Computed values

Compound & Method & Remark & Thermochemical threshold energy at 0 K [eV] \\
\hline
electron-attachment-induced OH loss from gas-phase La(OH)$_2$ giving La(OH)⁻ & PBE0-D3(BJ)//ωB97X-D3(BJ) & not checked against measurements & 4.63 \\
reaction BeCl$_2$(g) + e⁻ → BeCl⁺(g) + Cl(g) + 2e⁻ & CCSD(T)//ωB97X-D3(BJ) & not checked against measurements & 14.25 \\
reaction YO(OH)(g) + e⁻ → YO⁺(g) + OH(g) + 2e⁻ & r2SCAN-D4//ωB97X-D3(BJ) & not checked against measurements & 10.61 \\
EI fragmentation BH$_3$(NH$_3$) + e⁻ → [NH$_3$]⁺ + BH$_3$ + 2e⁻ (gas phase) & CCSD(T)//ωB97X-D3(BJ) & not checked against measurements & 11.27 \\